Calculated properties

TeS (P3221) | HSE06+D3 | average volume per atom 26.4 A^3/atom
Mg31HgO32 (Pm-3m), no spin | DFT-r2SCAN | average volume per atom 9.4 A^3/atom
Th2Hf3 (Cmcm) | DFT-r2SCAN | average volume per atom 26.7 A^3/atom
V2InC (P6_3/mmc) | DFT-r2SCAN | average volume per atom 13.2 A^3/atom
Ac2Te3O12 (P2_1/c) | DFT-HSE06 | average volume per atom 14.8 A^3/atom
Cu2HgSiTe3S (Cm) | HSE06+D3 | average volume per atom 24.5 A^3/atom
Sc2TiO5 (C2/c) | DFT-r2SCAN | average volume per atom 11.4 A^3/atom
CrZr2VN4 (Imma) | DFT-r2SCAN | average volume per atom 10.6 A^3/atom